Computed values

r2SCAN with HSE06 band edges predicts that Cr on the Zr site in Cs2ZrF6 in P-3m1, #164 (in the growth that favours it most) has a ΔHf (EF = E_VBM + Eg/2) of 0.08 eV.
r2SCAN with HSE06 band edges predicts that Nb on the Mo site in β-RbNdMo2O8 (in the growth that favours it most) has a ΔHf (EF = E_VBM + Eg/2) of 1.28 eV.
r2SCAN with HSE06 band edges gives a native Ca interstitial in Ca3WO6 in P2_1/c, #14 (in the growth that favours it most) (remark: further charges may be stable) a ΔHf (EF = E_VBM + Eg/2) of 0.97 eV.
r2SCAN with HSE06 band edges gives Cl on the O site in InGa3O6 in P-1, #2 (site 2i at 0.24 0.32 0.4, in the growth that favours it most) (remark: further charges may be stable) a ΔHf (EF = E_VBM + Eg/2) of 0.11 eV.
r2SCAN+rVV10 with HSE06 band edges gives O on the F site in Sn3F8 in P2_1/c, #14 (site 4e at 0.31 0.04 0.14, in the growth that favours it most) a ΔHf (EF = E_VBM + Eg/2) of 0.91 eV.
r2SCAN with HSE06 band edges predicts that Mn on the Al site in tetragonal Al2S3 (site 8e at 0 0.25 0.2, in the growth that favours it most) (remark: further charges may be stable) has a ΔHf (EF = E_VBM + Eg/2) of 0.05 eV.
r2SCAN with HSE06 band edges gives N on the O site in tetragonal SrHfO3 in I4/mcm, #140 (site 4a at 0 0 0.25, in the growth that favours it most) (remark: The perfect crystal gains by a distortion that a defect or a carrier set off in another calculation, so it is probably unstable at 0 K, and these numbers are for the undistorted form) a ΔHf (EF = E_VBM + Eg/2) of 1.05 eV.
r2SCAN with HSE06 band edges predicts that antisite Nb on the Al sublattice in monoclinic AlNbO4 (in the growth that favours it most) (remark: further charges may be stable) has a ΔHf (EF = E_VBM + Eg/2) of -1.74 eV.
r2SCAN+rVV10 with HSE06 band edges predicts that Cr on the Sb site in stibnite Sb2S3 (site 4c at 0.35 0.25 0.97, in the growth that favours it most) has a ΔHf (EF = E_VBM + Eg/2) of 0.86 eV.
r2SCAN with HSE06 band edges predicts that W on the Ta site in BiTaO4 in Pnna, #52 (in the growth that favours it most) (remark: further charges may be stable) has a ΔHf (EF = E_VBM + Eg/2) of -0.67 eV.
r2SCAN with HSE06 band edges predicts that vanadium on the Zr site in Ca2Zr3O8 in C2/m, #12 (site 4h at 0 0.26 0.5, in the growth that favours it most) has a ΔHf (EF = E_VBM + Eg/2) of 0.12 eV.
r2SCAN with HSE06 band edges predicts that Sb on the Ge site in Hf3GeO8 in I-42m, #121 (in the growth that favours it most) has a ΔHf (EF = E_VBM + Eg/2) of 1.17 eV.
r2SCAN+rVV10 with HSE06 band edges gives a native Al interstitial in InAlSb2 in R3m, #160 (in the growth that favours it most) (remark: further charges may be stable) a ΔHf (EF = E_VBM + Eg/2) of 1.93 eV.
r2SCAN with HSE06 band edges gives Ca on Y's site in rock-salt YN in Fm-3m (in the growth that favours it most) a ΔHf (EF = E_VBM + Eg/2) of 0.53 eV.
r2SCAN with HSE06 band edges predicts that substitutional Ir in C in Fd-3m, #227 (in the growth that favours it most) has a ΔHf (EF = E_VBM + Eg/2) of 10.90 eV.
r2SCAN with HSE06 band edges predicts that Li on Cd's site in CdPtGeO5 in C2/c (in equilibrium with the phases into which the crystal would decompose) (remark: further charges may be stable) has a ΔHf (EF = E_VBM + Eg/2) of 0.11 eV.
r2SCAN with HSE06 band edges predicts that Mg on the In site in BaIn2O4 in P2_1/m, #11 (site 2e at 0.84 0.25 0.89, in the growth that favours it most) has a ΔHf (EF = E_VBM + Eg/2) of 0.68 eV.
r2SCAN with HSE06 band edges gives Ti on the Nb site in NbO(AsO4) in P4/n, #85 (in the growth that favours it most) (remark: further charges may be stable) a ΔHf (EF = E_VBM + Eg/2) of 0.87 eV.
r2SCAN with HSE06 band edges gives antisite Sn on the Ba sublattice in pabstite (BaSnSi3O9) (in the growth that favours it most) (remark: further charges may be stable) a ΔHf (EF = E_VBM + Eg/2) of 1.07 eV.
r2SCAN+rVV10 with HSE06 band edges predicts that Ge on the Mo site in 2H-MoS2 in P6_3/mmc, #194 (in the growth that favours it most) has a ΔHf (EF = E_VBM + Eg/2) of 3.24 eV.
r2SCAN+rVV10 with HSE06 band edges gives a native Br interstitial in Mg2BrCl3 in R-3m, #166 (in the growth that favours it most) a ΔHf (EF = E_VBM + Eg/2) of 3.22 eV.
r2SCAN with HSE06 band edges predicts that Cl on O's site in Ba3SiO5 in I4/mcm (site 4c at 0 0 0, in the growth that favours it most) (remark: further charges may be stable) has a ΔHf (EF = E_VBM + Eg/2) of 0.51 eV.
r2SCAN with HSE06 band edges predicts that Eu on the Ba site in Ba2ZnO3 in C2/c, #15 (site 8f at 0.24 0.1 0.93, in the growth that favours it most) has a ΔHf (EF = E_VBM + Eg/2) of 0.48 eV.
r2SCAN+rVV10 with HSE06 band edges gives a native Be interstitial in ZnBeTe2 in Pmn2_1, #31 (in the growth that favours it most) a ΔHf (EF = E_VBM + Eg/2) of 2.53 eV.